Sc3BiN [Pm-3m] by DFT-PBEsol → theoretical density 6.75 g/cm3, energy above the convex hull of competing phases 93 meV/atom, total density of states (TDOS) at E_F 0.79 per eV per atom
LaSiO [#164] by DFT-r2SCAN → theoretical density 5.03 g/cm3, energy above the convex hull of competing phases 200 meV/atom, E_coh per atom 5.93 eV/atom, total density of states (TDOS) at E_F 0.25 per eV per atom
ScW3C [#123] by DFT-r2SCAN → theoretical density 13.63 g/cm3, energy above the convex hull of competing phases 75 meV/atom, E_coh per atom 7.32 eV/atom, total density of states (TDOS) at E_F 0.30 per eV per atom
La7Mg2N8 [#194] by DFT-r2SCAN → theoretical density 6.39 g/cm3, energy above the convex hull of competing phases 26 meV/atom, E_coh per atom 5.45 eV/atom, total density of states (TDOS) at E_F 0.17 per eV per atom
Sc3Zr3TaN8 [P2/m] by DFT-r2SCAN → theoretical density 6.36 g/cm3, energy above the convex hull of competing phases 54 meV/atom, E_coh per atom 6.90 eV/atom, total density of states (TDOS) at E_F 0.19 per eV per atom
CsAgSiTe3 [#67] by r2SCAN+rVV10 → theoretical density 4.85 g/cm3, energy above the convex hull of competing phases 68 meV/atom, E_coh per atom 3.14 eV/atom
Ba2SrNi3O9 [#167] by r2SCAN+U+rVV10 → theoretical density 6.21 g/cm3, energy above the convex hull of competing phases 73 meV/atom
CoCuAl3 [#156] by DFT-r2SCAN → theoretical density 4.87 g/cm3, energy above the convex hull of competing phases -11 meV/atom, E_coh per atom 4.26 eV/atom, total density of states (TDOS) at E_F 0.24 per eV per atom